Computed values

formula, symmetry, case, theory, remark, result
reaction NH* + O* → OH* + N* on Si-terminated C54-TiSi2(111), -, -, r²SCAN+rVV10//rev-vdW-DF2, not checked against measurements, reaction energy at infinite separation of the adsorbed species 0.38 eV
"slab model of the tetragonal HfO2 (101) surface (P42/nmc, free-standing, 6 cation layers)", -, "indexed on a 3.6 × 3.6 × 5.2 Å cell, bare, doped with 1 N for O and 1 F for O per 45 Å² cell, dopants in the second cation layer", r²SCAN+rVV10, not checked against measurements; includes the doped film's leaving its phase, distance between the closest pair of F and N atoms 4.21 Å; mean per-bond change in bond vector at large distances from the dopants 0.49 Å
a-InGaZnO4 (cooling rate 270 K/ps), -, "Zn atom (neighbours O at 1.88, 1.96, 2.00 and 2.00 Å; nearest metal In at 3.07 Å; 2.68 Å from the defect) at interstitial H (charge 0; as H on metal; nearest metals Zn at 1.8 Å, Ga at 2.0 Å, Zn at 2.7 Å, In at 3.1 Å and Ga at 3.1 Å)", r²SCAN, a learned potential made the glass; the structure isn't a minimum in HSE06; the isotropic part lacks core polarization; this form is never the stable one in HSE06, A_iso(⁶⁷Zn) -7.5 MHz; smallest-magnitude principal component of the zinc-67 hyperfine interaction -7.3 MHz; ⁶⁷Zn hyperfine principal value (intermediate in magnitude) -7.4 MHz; largest-magnitude ⁶⁷Zn A-tensor principal component -7.8 MHz
bare Cu(111) surface, -, "reaction PhCOOH → C7H5O2* + H* (by C-H scission; PhCOOH = benzoic acid), 0.88 nm² of surface per supercell", r²SCAN+rVV10, -, Bader net atomic charge of the reacting Cu at the saddle point 0.18 e; Bader net atomic charge of the reacting C at the saddle point -0.18 e; Bader net atomic charge of the reacting H at the saddle point -0.09 e
gas-phase dissociation PMe2(OSiMe3) → PMe(OSiMe3) + CH3, -, -, PBE0-D3(BJ)//ωB97X-D3(BJ), not checked against measurements, bond cleavage energy at 0 K 2.98 eV
pseudomorphic Pd film on V(110), -, -, r²SCAN+rVV10, this method missed its lab check on wetting; the program warned about an electronic state; the slab's magnetism may be an artefact; this method wrongly makes the bulk metal magnetic, "per-atom energy of deposited monolayer 1 relative to the unstrained bulk metal (negative if the film wets the substrate) -0.91 eV; change in surface energy on adding the first monolayer, relative to the bulk metal -2.32 J/m^2"
In at the Cu(111)/TaN(0001) coincidence interface with Ta-terminated WC-type TaN, -, "substitution at the most open Cu site, coverage one solute per 0.66 nm², 4 and 3 surface cells matched, relative rotation 30°, TaN strained -0.6% and -0.6%", r²SCAN, "not checked against measurements; an idealized interface, with no sites tried inside the TaN", "dopant or impurity segregation energy, bulk Cu substitutional site as zero (negative if trapped) 0.06 eV"
AuAl, #11, "Au monovacancy, angle between the a and c axes of 92°", GGA-PBEsol, the same calculation in r2SCAN missed its lab check on diffusion in compounds, effective formation energy at 300 °C and exact stoichiometry 0.91 eV